Calculated properties

| formula | space group | method | elongation of the equilibrium shape | flatness of the equilibrium shape | share of the equilibrium shape on its main form of face [%] | mean surface energy of the equilibrium shape [J/m²] | formation energy of a 5 nm particle [eV per atom] | sphericity of the equilibrium shape |
|---|---|---|---|---|---|---|---|---|
| Ba4 Hf3 O10 | I4/mmm | r2SCAN+rVV10 | 1 | 1.726 | 48 | 1.07 | -3.483 | 0.83 |